When BaCu2O3 (Cmmm) is calculated with SevenNet-0 (machine-learned potential) (remark: without LO-TO splitting), the maximum zone-center phonon frequency (no LO-TO splitting) is 497 1/cm.